wurtzite CoO(0001) with 5.7 bridging OH per nm² (a model of cobalt's native oxide), reaction O-H* + Ru(tmm)(CO)3 → O-Ru(CO)3(tmm·H)* (Ru(tmm)(CO)3 = tricarbonyl(trimethylenemethane)ruthenium) at a full inhibitor layer of aniline (bound by aniline + OH* → C6H6N* + H2O; 3.6 per nm²), 1.40 nm² cell by optB88-vdW//r2SCAN+rVV10 (remark: not checked against measurements; from a constrained structure, not a true saddle; the true top may be higher; this method nearly closes the oxide's gap) → energy of the transition state with respect to the separated reactants 1.97 eV, activation energy from the adsorbed state 2.78 eV, ETS(inhibited) − ETS(uninhibited), each at its best site 1.80 eV
Si(100)-(2×1) surface with one OH and one H per dimer and all OH groups aligned on one side of the row, reaction O-H* + Hf(MeCp)2Me(OMe) → O-Hf(MeCp)2Me* + MeOH (Hf(MeCp)2Me(OMe) = methoxo(methyl)bis(methylcyclopentadienyl)hafnium), 1.18 nm² cell, gas at 10 Pa by transition-state theory on ωB97M-V//r2SCAN+rVV10 (remark: r2SCAN+rVV10 missed its lab check on sticking probabilities) → log10 of the net rate per site in s⁻¹ at 150 °C, for this reaction in the absence of competing ones 2.6, log10 of the net rate per site in s⁻¹ at 250 °C, for this reaction in the absence of competing ones 1.2, log10 of the net rate per site in s⁻¹ at 350 °C, for this reaction in the absence of competing ones 0.2, log10 of the net rate per site in s⁻¹ at 450 °C, for this reaction in the absence of competing ones -0.4
a-SiO₂ with a surface OH coverage of 4.1 per nm², bis(ethylcyclopentadienyl)ruthenium adsorbed on a full inhibitor layer of (tert-butyl)(dimethylamino)dimethylsilane (bound by SiMe2(tBu)(NMe2) + H* → SiC6H15* + C2H7N; 2.1 per nm²), 1.45 nm² cell by optB88-vdW//r2SCAN+rVV10 (remark: not checked against measurements; one patch of a glass that a learned potential made; the slab has a lower form) → molecular adsorption energy, E(surface + molecule) − E(surface) − E(molecule) -1.13 eV
Mo (110), bare, reaction MoO2Cl2 → MoOCl2* + O* at a full inhibitor layer of hexanethiol (bound by HexSH → C6H13S* + ½ H2; 5.9 per nm²), less one molecule per cell,, 1.54 nm² cell, gas at 10 Pa by transition-state theory on r2SCAN+rVV10 (remark: not checked against measurements; from a constrained structure, not a true saddle; the adsorbed precursor is ionized, so this holds only at about one per cell; the inhibitors move aside, over an unknown barrier; the reference layer relaxed to a lower form; the top may be a constrained point on the way into the layer; with estimated vibrations) → log10 of the net rate per site in s⁻¹ at 250 °C, for this reaction in the absence of competing ones 1.9, log10 of the net rate per site in s⁻¹ at 400 °C, for this reaction in the absence of competing ones 1.4, log10 of the net rate per site in s⁻¹ at 550 °C, for this reaction in the absence of competing ones 1.1
Ru (0001), bare, reaction HfCp2Me2 → Hf(C5H5)Me2* + C5H5* (HfCp2Me2 = bis(cyclopentadienyl)dimethylhafnium) at a full inhibitor layer of butanethiol (bound by BuSH → C4H9S* + ½ H2; 5.7 per nm²), 1.57 nm² cell by r2SCAN+rVV10 (remark: not checked against measurements; a surface atom is drawn up, over an unknown barrier; from a constrained structure, not a true saddle) → energy of the transition state with respect to the separated reactants 6.14 eV, activation energy from the adsorbed state 6.70 eV
amorphous Si3N4 with 4.3 NH2 and 4.3 NH per nm², carrying the product of N-H* + Ru(acac)2(CO)2 → N-Ru(acac)(CO)2* + Hacac, reaction Ru(acac)(CO)2* + H2 → RuH(CO)2* + Hacac, 2.33 nm² cell, gas at 10 Pa by transition-state theory on HSE06-D3(BJ)//r2SCAN+rVV10 (remark: not checked against measurements; its edge-sharing tetrahedra may be unusually reactive; one patch of a glass that a learned potential made; the precursor's own reaction is doubtful; the slab has a lower form) → Arrhenius activation energy of the reaction from the adsorbed state at 250 °C 0.97 eV, log10(k/s⁻¹) from the adsorbed state at 250 °C 3.2, lg(k_rev/s⁻¹), T = 250 °C 6.3, log10 γ (γ = reaction probability per collision) at 250 °C -8.9
hydroxylated hexagonal La₂O₃(0001) slab with a surface OH concentration of 10.0 nm⁻², reaction Ru(tmm)(CO)3 → RuC7H6O3* (in which the surface's O-H bond parts; Ru(tmm)(CO)3 = tricarbonyl(trimethylenemethane)ruthenium), 1.20 nm² cell, gas at 10 Pa by transition-state theory on optB88-vdW//r2SCAN+rVV10 (remark: r2SCAN+rVV10 missed its lab check on sticking probabilities; the slab has a lower form; the surface has many forms, and lower ones may exist) → lg(k_rev/s⁻¹), T = 250 °C 4.5
Cu₂O(100) with bridging OH at an areal density of 5.6/nm², standing in for copper's native oxide, reaction HfCl4 → HfCl3* + Cl* at a full inhibitor layer of bis(dimethylamino)dimethylsilane (bound by SiMe2(NMe2)2 + H* → SiC4H12N* + C2H7N; 1.4 per nm²), less one molecule per cell,, 1.43 nm² cell, gas at 10 Pa by transition-state theory on optB88-vdW//r2SCAN+rVV10 (remark: not checked against measurements; from a constrained structure, not a true saddle; in the adsorbed product the ligand only bridges to the surface; no saddle was found; the product can fall back, so it assumes a further step that takes 1 s; with estimated vibrations) → log10 of the net rate per site in s⁻¹ at 150 °C, for this reaction in the absence of competing ones 0.7, log10 of the net rate per site in s⁻¹ at 250 °C, for this reaction in the absence of competing ones 0.7, log10 of the net rate per site in s⁻¹ at 350 °C, for this reaction in the absence of competing ones 0.4
W (110), bare, triisobutylaluminium adsorbed on a full inhibitor layer of butanethiol (bound by BuSH → C4H9S* + ½ H2; 6.1 per nm²), less one molecule per cell,, 1.48 nm² cell by rev-vdW-DF2//r2SCAN+rVV10 (remark: not checked against measurements; the reference layer relaxed to a lower form) → molecular adsorption energy, E(surface + molecule) − E(surface) − E(molecule) -0.65 eV
clean TiN(100) surface, reaction [C4H7O2]* + Ru(tmm)(CO)3 → [C4H7O2]Ru(tmm)(CO)2* + CO (Ru(tmm)(CO)3 = tricarbonyl(trimethylenemethane)ruthenium) at a full inhibitor layer of butanoic acid (bound by nPrCOOH → C4H7O2* + ½ H2; 5.6 per nm²), 1.78 nm² cell by rev-vdW-DF2//r2SCAN+rVV10 (remark: not checked against measurements; from a constrained structure, not a true saddle; its electronic state is in doubt) → activation energy from the adsorbed state 7.69 eV
OH-terminated monoclinic HfO₂(1̄11) (2.3 terminal and 2.3 bridging OH nm⁻²), reaction C4H9S* + H* → BuSH at a full inhibitor layer of butanethiol (bound by BuSH + OH* → C4H9S* + H2O; 3.8 per nm²), 1.31 nm² cell by transition-state theory on ωB97M-V//r2SCAN+rVV10 (remark: r2SCAN+rVV10 missed its lab check on layers' densities and losses) → −kB d ln k_des/d(1/T) of the gaseous product at 250 °C 1.29 eV, log10(k_des/s⁻¹) of the gaseous product at 250 °C 5.6
disordered RuO₂ on Ru(0001) with an OH density of 3.8 nm⁻² (ruthenium native-oxide model), reaction C5H7O2* + H* → Hacac at a full inhibitor layer of acetylacetone (enol) (bound by Hacac + OH* → C5H7O2* + H2O; 2.5 per nm²), 1.57 nm² cell by r2SCAN+rVV10 (remark: this method missed its lab check on layers' densities and losses; one patch of a glass that a learned potential made; other bonds change too) → energy change of reaction, with the products still adsorbed 1.56 eV, reaction energy ΔE, products fully separated 2.88 eV, energy of desorption of the volatile product 1.31 eV
Ta (110), bare, reaction [C6H5N]H* + HfCl4 → [C6H5N]HfCl3* + HCl at a full inhibitor layer of aniline (bound by aniline → C6H6N* + ½ H2; 2.4 per nm²), 1.23 nm² cell by rev-vdW-DF2//r2SCAN+rVV10 (remark: not checked against measurements) → energy of the transition state with respect to the separated reactants 0.49 eV, activation energy from the adsorbed state 1.26 eV, reaction energy between isolated reactants and isolated products -0.19 eV
4H-SiC(0001), with one H on each top Si atom, reaction Si-H* + Hf(MeCp)2Me(OMe) → Si-Me* + HfH(MeCp)2(OMe) (Hf(MeCp)2Me(OMe) = methoxo(methyl)bis(methylcyclopentadienyl)hafnium), 0.98 nm² cell, gas at 10 Pa by transition-state theory on ωB97M-V//r2SCAN+rVV10 (remark: r2SCAN+rVV10 missed its lab check on sticking probabilities; a lower path may exist; on the hexagonally stacked one of this polytype's two terraces; with estimated vibrations) → log10(k/s⁻¹) from the adsorbed state at 250 °C -14.3
bare cubic TaN(100), distorted versus amorphous SiO2 with 4.1 OH per nm², initial uptake of pentakis(dimethylamido)tantalum with no inhibitor, precursor at 10 Pa by transition-state theory on rev-vdW-DF2//r2SCAN+rVV10 (no better than guessing on published processes) (remark: this method missed its lab check on sticking probabilities; first steps on ideal surfaces, not a film's selectivity; one patch of a glass that a learned potential made; the slab has a lower form; this approach missed its lab check on selectivity; uptake on TaN(100) may be too high) → log10 of the uptake rate ratio, TaN(100) versus SiO₂, 150 °C 0.0, log10 of the uptake rate ratio, TaN(100) versus SiO₂, 250 °C 0.0, log10 of the uptake rate ratio, TaN(100) versus SiO₂, 350 °C 0.0
a-Ta₂O₅ with a surface OH coverage of 4.7 per nm², MoCl5 adsorbed on a full inhibitor layer of ethanol (bound by EtOH + OH* → C2H5O* + H2O; 4.7 per nm²), less one molecule per cell,, 1.27 nm² cell by transition-state theory on optB88-vdW//r2SCAN+rVV10 (remark: not checked against measurements; it binds more strongly between the inhibitors; one patch of a glass that a learned potential made; rates may be too high at low temperature; the slab has a lower form; with estimated vibrations) → log10 of the rate constant for non-dissociative desorption in s⁻¹ at 250 °C 5.2, log10 of the rate constant for non-dissociative desorption in s⁻¹ at 400 °C 7.7, log10 of the rate constant for non-dissociative desorption in s⁻¹ at 550 °C 9.3